Pb₃Ag₇ (space group C2/m, No. 12), at 5 GPa / DFT (r2SCAN) / longest Ag bond length in the first coordination shell: 3.195 Å / volume change: -5.844 %
K₄CuAgSbBi (space group Cm, No. 8), +1% uniaxial strain along [001] / DFT (r2SCAN) / longest Ag bond length in the first coordination shell: 3.338 Å / ⟨ε_⊥⟩: -0.272 %
Mo₂Ag₃CuTe₈ (space group F222, No. 22), -1% biaxial strain in the (010) plane / r²SCAN+rVV10 / longest Ag bond length in the first coordination shell: 3.008 Å / relative change in the (010) interplanar spacing: 0.631 %
Pd₂AgY₃Si₂Ge (space group Amm2, No. 38), +1% uniaxial strain along [100] / DFT (r2SCAN) / longest Ag bond length in the first coordination shell: 3.268 Å / ⟨ε_⊥⟩: -0.416 %
AgSbS₂ (silver antimony disulfide) (space group Pnma, No. 62), +1% biaxial strain in the (010) plane / hybrid DFT (HSE06) / longest Ag bond length in the first coordination shell: 2.615 Å / relative change in the (010) interplanar spacing: -0.597 %
Ag₂Sb₂SeS₅ (space group Cm, No. 8), at 3 GPa / DFT (r2SCAN) / longest Ag bond length in the first coordination shell: 2.742 Å / volume change: -7.198 %
Ag₄SiGeS₆ (space group Cm, No. 8), at 6 GPa / DFT (r2SCAN) / longest Ag bond length in the first coordination shell: 2.650 Å / volume change: -10.16 %